Simulation summary

Crystal  Space group  System  Method  Remark  Apparent carrier conc. n_Hall at 295 K (from magnitude of avg. R_H) [×10²² cm⁻³]  Carrier Hall mobility normalised to a mean free path of 1 nm at 295 K [cm² V⁻¹ s⁻¹]
BaIrP  P213, #198  geometry optimized at the r²SCAN level  HSE06 + Boltzmann transport with a constant mean free path  the same calculation in r2SCAN missed its lab check  0.619  2.59